Si(100)-(2×1), with one NH2 and one H on each dimer, and every NH2 on the same side of the row versus amorphous SiO2 with 4.1 OH per nm², initial uptake of RuO4 with no inhibitor, precursor at 10 Pa by transition-state theory on r2SCAN+rVV10 (no better than guessing on published processes) (remark: this method missed its lab check on sticking probabilities; first steps on ideal surfaces, not a film's selectivity; one patch of a glass that a learned potential made; the limits are for a further step that takes 1 s or no time; the slab has a lower form; this approach missed its lab check on selectivity) => lower end of the range for log10 of the nitrided Si over SiO$_{2}$ uptake rate ratio at 150 °C 11.3, lower end of the range for log10 of the nitrided Si over SiO$_{2}$ uptake rate ratio at 250 °C 10.0, lower end of the range for log10 of the nitrided Si over SiO$_{2}$ uptake rate ratio at 350 °C 9.0, upper limit of log10 of the uptake rate on nitrided Si over that on SiO$_{2}$ at 150 °C 23.4, upper limit of log10 of the uptake rate on nitrided Si over that on SiO$_{2}$ at 250 °C 22.0, upper limit of log10 of the uptake rate on nitrided Si over that on SiO$_{2}$ at 350 °C 21.1